1. rhombohedral GeSe in R3m: HSE06 HSE06 hole complexity factor 11.8, smallest eigenvalue of the HSE06 hole effective mass tensor 0.21 m_e, largest principal hole effective mass (HSE06) 0.61 m_e, minimum vertical separation between the two highest valence bands near the VBM (HSE06) 2.22 eV, assured valence-band Fermi surface complexity factor N_v*K* from HSE06 11.0, assured HSE06 hole DOS effective mass 1.25 m_e
2. NaLiCa4Sb2O2 in P2/m: HSE06 HSE06 hole complexity factor 1.5, smallest eigenvalue of the HSE06 hole effective mass tensor 0.15 m_e, largest principal hole effective mass (HSE06) 0.99 m_e, minimum vertical separation between the two highest valence bands near the VBM (HSE06) 0.11 eV, assured valence-band Fermi surface complexity factor N_v*K* from HSE06 1.5, assured HSE06 hole DOS effective mass 0.43 m_e